First-principles data

zinc-blende AlAs (F-43m), +1.5% uniaxial strain along [111] / MACE-MPA-0 (machine-learned potential) / elastic strain energy 1.997 meV per atom / uniaxial stress (tension positive) 1.829 GPa